Al₂Ga₅N₇ [R3̄m] / PET-MAD-S 1.6 (machine-learned potential) / frequency of the lowest Γ-point optical mode (negative values denote imaginary frequencies): 79.92 cm^-1
Ag₂CrO₄ [Cmcm] / GGA-PBEsol / frequency of the lowest Γ-point optical mode (negative values denote imaginary frequencies): 30.12 cm^-1
BeZn3Te4 [P3m1], +3.6% shear strain between [1-100] and [0001] / PET-OMat-S (machine-learned potential) / frequency of the lowest Γ-point optical mode (negative values denote imaginary frequencies): 34.64 cm^-1
Al₂GaO₆Sc [P3̄m1] / GGA-PBE / frequency of the lowest Γ-point optical mode (negative values denote imaginary frequencies): 113.2 cm^-1 / relative permittivity ε_r (electronic contribution, averaged over directions): 3.962 / mean long-wavelength refractive index: 1.990 / optical birefringence (extraordinary minus ordinary): -0.096
SSn [Pnma], under biaxial strain of -2.4% in the (010) plane, other dimensions fixed / GGA-PBEsol / frequency of the lowest Γ-point optical mode (negative values denote imaginary frequencies): 39.31 cm^-1
beta-Li₃N / PBEsol+D3(BJ) / frequency of the lowest Γ-point optical mode (negative values denote imaginary frequencies): 247.1 cm^-1
C₂HfSi [P4̄m2] / SevenNet-l3i5 (machine-learned potential) (remark: doubtful: it relaxed to a cell whose proportions differ from the given one's by over 8%) / frequency of the lowest Γ-point optical mode (negative values denote imaginary frequencies): 208.5 cm^-1
HfN₃TiZr [I4mm] / MACE-MPA-0 (machine-learned potential) / frequency of the lowest Γ-point optical mode (negative values denote imaginary frequencies): 116.7 cm^-1
CGeSi₂ [P4̄m2], (001)-plane biaxial strain: -2% / PET-OMAD-S (machine-learned potential) / frequency of the lowest Γ-point optical mode (negative values denote imaginary frequencies): 150.6 cm^-1
LuNaSSe [I4₁md] / GGA-PBE / frequency of the lowest Γ-point optical mode (negative values denote imaginary frequencies): 53.23 cm^-1 / relative permittivity ε_r (electronic contribution, averaged over directions): 6.090 / mean long-wavelength refractive index: 2.468
MoNbS₈W₂ [P6̄m2] / GFN1-xTB (tight binding) / frequency of the lowest Γ-point optical mode (negative values denote imaginary frequencies): 13.14 cm^-1
hcp Pd [P63/mmc] / GFN1-xTB (tight binding) / frequency of the lowest Γ-point optical mode (negative values denote imaginary frequencies): 59.28 cm^-1